First-principles data

* C11b PdTi2, Ge_Pd, 1 of 9 replaced: PBEsol energy of substitution 0.21 eV
* Sc2Se3 in R-3m: r2SCAN+rVV10 CBM effective mass 0.65 mₑ
* Sc2SbSe in Pnma, orthorhombic: PET-OMat-S (machine-learned potential) lowest zone-centre optic mode frequency (negative when imaginary) 64.47 1/cm
* Ga5Al3As8 in P1, neutral As-on-Ga antisite (site 1 of 5), 32-atom cell, from the pure elements: r2SCAN formation energy 2.23 eV
* NiPd2VGe2 in P2_1/m, monoclinic, (100) facet, 18.6 Å thin film: HSEsol work function φ 4.75 eV
* Ti4HfN5 in I4/mmm, tetragonal, Ta_Hf, 1 of 5 replaced: PBEsol energy of substitution 1.14 eV
* Lu2TaNbO8 in P2: MACE-MPA-0 (machine-learned potential) E_form -3.38 eV per atom
* B2 AlRu in Pm-3m, cubic: TM DOS within ~0.4 eV of E_F 0.768 states/eV per atom
* IrRaNaH6 in F-43m, cubic, (110) facet, 11.2 Å thin film: HSE06 surface formation energy 0.34 J m⁻²
* Mg2Pb3BaF12 in Amm2, orthorhombic: HSE06 E_form -3.11 eV per atom
* AlW in P4/nmm, tetragonal, (001) facet, 11.6 Å thin film: rev-vdW-DF2 (remark: doubtful: it includes the strain energy of another functional's geometry) surface formation energy 1.47 J m⁻²
* CdZn3S3Se in Pmm2, neutral S vacancy (site 2 of 3), 32-atom cell, from the pure elements: MACE-MPA-0+D3(BJ) (machine-learned potential) formation energy 3.17 eV
* Sr2AlBiO6 in I4/m, (100) surface, 11.1 Å film: r2SCAN E_vac − E_VBM 5.89 eV
* CdPbP2 in I-42d: PBEsol E_form 0.12 eV per atom
* La2IrAg in R-3m, (11-20) surface, 4.2 Å film: SG4 (remark: doubtful: it includes the strain energy of another functional's geometry) surface formation energy 0.94 J m⁻²
* KGeTe3 in P-1, triclinic: r2SCAN calculated direct band gap 1.025 eV